the gas-phase dissociation Bi(OH) → Bi + OH by r2SCAN-D4//ωB97X-D3(BJ) (remark: not checked against measurements) → bond dissociation energy at 0 K 2.73 eV